Calculated properties

Within r²SCAN+rVV10, the etch step (*O)3SnF + HF(g) → (*O)2SnF2···*OH (HF adding across the Sn-O back bond; Sn in place of the reacting Si atom) on α-cristobalite SiO2(101) with 4.9 single silanols per nm² (1.63 nm² cell) is found to have a Sn–F distance of the newly created bond at the product geometry of 1.93 angstrom and an O–H distance of the newly created bond at the product geometry of 0.97 angstrom. The etch step (*N)2SnF2 + HF(g) → (*N)SnF3···*NH (HF adding across the Sn-N back bond; once the site has reacted with 1 HF; Sn in place of the reacting Si atom; the site also has a dative bond to *NH2) on β-Si$_{3}$N$_{4}$(0001) with surface group densities of 6.0 nm⁻² for NH$_{2}$ and 6.0 nm⁻² for NH (1.50 nm² cell) was studied in r²SCAN+rVV10, where its Sn–F distance of the newly created bond at the product geometry equals 2.04 angstrom and its N–H distance of the newly created bond at the product geometry equals 1.03 angstrom.